{"formula": "diamond cubic silicon", "sg": "Fd-3m", "case": "Sb_Si–Te_Si complex, net spin moment: 0 μB for charge +3, 1 μB for charge +2", "xc": "hybrid DFT (HSE06)", "remark": "the pair isn't bound at some charges; such energies were too low in their lab check", "vertical luminescence energy for conduction-band electron capture, initial defect charge +3 [eV]": 0.90, "optical ionization energy (vertical) for hole detrapping from charge +3 [eV]": 0.24}
{"formula": "bare NiSi(010), in the setting Pnma, whose b is the shortest axis", "case": "Ta atom (in C8H24N4Ta; bonded to 4 N, and to 2 Ni of the surface) of reacted Ta(NMe2)5 (split into C8H24N4Ta (on Ni and Si) and C2H6N (on Ni and Si)), coverage 0.44 per nm²", "xc": "RPBE ΔSCF on r2SCAN+rVV10 geometries", "remark": "its lab check passed, but had no case like this; the thin slab distorts; the surface is metastable, as it has a lower form; its calibration, in a metal, may not carry over; other products may be lower; less sure for a transition metal in a compound", "Ta 4f7/2 binding energy (referenced to the Fermi level, calibrated to one measured line) [eV]": 24.07}
{"formula": "SiCl3–Cl bond-breaking step SiCl4* → SiCl3* + Cl* on Si-terminated CoSi2(111) with 1.3 iPr-amd nm⁻² preadsorbed", "case": "1.49 nm² cell, iPr-amd: N,N'-diisopropylacetamidinate", "xc": "harmonic transition-state theory on r2SCAN+rVV10//rev-vdW-DF2", "remark": "the same calculation in rev-vdW-DF2 missed its lab check on clean surfaces' barriers; the saddle is mainly another motion than the bond's breaking; may be too fast, as any rise to the separated fragments isn't counted", "log10 of the forward rate constant in s⁻¹ at 200 °C": 1.7, "log10 of the forward rate constant in s⁻¹ at 300 °C": 3.6, "log10 of the forward rate constant in s⁻¹ at 400 °C": 4.9, "base-10 logarithm of the reaction probability per incident gas molecule at 300 °C, if not blocked by the layer": -8.5}
{"formula": "3C-silicon carbide", "case": "C_Si–V_Si complex, 3C polytype, charge -1, Cs symmetry, atom: the defect's C, with 4 C as neighbours", "xc": "DFT (r2SCAN)", "highest local vibrational mode (LVM) frequency with only this atom allowed to move [cm-1]": 773, "single-atom vibrational frequency along the axis of intermediate stiffness with all other atoms frozen [cm-1]": 684, "Einstein-oscillator wavenumber ν̃_E for one atom vibrating along its axis of smallest force constant in an otherwise rigid lattice [cm-1]": 625}
{"formula": "the gas-phase ligand exchange SiHCl3 + Si(CH3)3(N(CH3)2) → SiCl3N(CH3)2 + SiH(CH3)3", "xc": "ωB97X-D3(BJ)", "d(Si–N) of the new bond in the first product [Å]": 1.68, "Mayer bond order of the new Si-N bond in the first product": 1.27, "net atomic charge of Si in the first product by Hirshfeld partitioning [e]": 0.38, "d(Si–H) of the new bond in the second product [Å]": 1.49, "MBO(Si–H) for the new bond in the second product": 0.94, "Si Hirshfeld charge (product 2) [e]": 0.36}
{"formula": "bixbyite In2O3", "sg": "Ia-3", "case": "N on O's site next to Ti on In's site, charge +3, spin 1/2, on the In site with 6 O at a mean 2.19 Å, about C1 symmetry, nucleus: O with 1 N at 1.34 Å and 1 Ti at 1.98 Å, 1.34 Å from the atom with the most spin", "xc": "r2SCAN on HSE06 geometries", "¹⁷O quadrupole coupling constant [MHz]": -9.39, "atomic spin population (Voronoi partitioning) [electrons]": 0.263}
{"formula": "gaseous MoMeCl4", "case": "name: tetrachloro(methyl)molybdenum", "xc": "G0W0@ωB97X-D3(BJ)//ωB97X-D3(BJ)", "remark": "not checked against measurements", "negative of the energy of occupied level 1 relative to vacuum, counted from the highest, degenerate levels grouped [eV]": 9.1, "negative of the energy of occupied level 2 relative to vacuum, counted from the highest, degenerate levels grouped [eV]": 10.8, "negative of the energy of occupied level 3 relative to vacuum, counted from the highest, degenerate levels grouped [eV]": 10.9, "negative of the energy of occupied level 4 relative to vacuum, counted from the highest, degenerate levels grouped [eV]": 11.1, "negative of the energy of occupied level 5 relative to vacuum, counted from the highest, degenerate levels grouped [eV]": 11.5, "negative of the energy of occupied level 6 relative to vacuum, counted from the highest, degenerate levels grouped [eV]": 12.1}
{"formula": "w-aluminum nitride", "case": "Mo_Al center, charge +1, spin 1, about C3v symmetry, nucleus: Mo with 4 N at 1.96 to 2.06 Å, part of the defect and with the most spin", "xc": "DD-PBE0 on HSE06 geometries", "remark": "transition-metal guests' couplings missed their lab check; the orbital term is left out, and may be large", "isotropic ⁹⁵Mo hyperfine coupling a [MHz]": 76.1, "anisotropic ⁹⁵Mo hyperfine constant b (A∥ = a + 2b) [MHz]": -8.93}
{"formula": "tetragonal strontium titanate", "case": "Co_Ti center, net spin moment: 1 μB for charge 0, 2 μB for charge -1, metastable defect configuration for charge -1", "xc": "HISS", "remark": "the spin is unsure; a lower electronic state was found; depends on the cell's size; may include a distortion of the host itself; this method missed its lab check", "(0/-) thermodynamic transition level above the valence band edge [eV]": 1.24, "(0/-) thermodynamic transition level below the conduction band edge [eV]": 2.82}
{"formula": "gaseous Co(CO)(NO)(NMe3)⁻", "case": "doublet, anion of: carbonyl(nitrosyl)(trimethylamine)cobalt", "xc": "ωB97X-D3(BJ)", "ZPVE [eV]": 3.715}
{"formula": "the reaction SiH3N(CH3)2* → N(CH3)2* + SiH3* on Si-terminated tetragonal WSi2(112) precovered with 9.6 CO per nm²", "case": "1.24 nm² cell", "xc": "harmonic transition-state theory on r2SCAN+rVV10//rev-vdW-DF2", "remark": "the same calculation in rev-vdW-DF2 missed its lab check on clean surfaces' barriers; the layer has a lower arrangement that the search missed; the surface itself rearranges; counts from the reactant's rearranged layer; the top may be too high, as its layer is in a higher form than the reactant's; the search may have missed a lower arrangement of the layer; may include a further rebuilding of the surface; the layer is metastable; may be too fast, as any rise to the separated fragments isn't counted", "base-10 logarithm of the reaction probability per incident gas molecule at 300 °C, if not blocked by the layer": -14.2}
{"formula": "bare TiN(100) slab", "case": "one impact of a neutral 5 eV O atom, incidence along the surface normal, lateral distance 1.08 Å to an N at the top and 1.12 Å to a Ti 0.2 Å below the top, slab temperature 0 K", "xc": "r2SCAN+rVV10 on r2SCAN geometries", "remark": "not checked against measurements; one trajectory, not a mean", "lasting energy change of the relaxed slab holding the O and whatever left it, at rest, relative to the untouched slab and the free projectile [eV]": -6.05}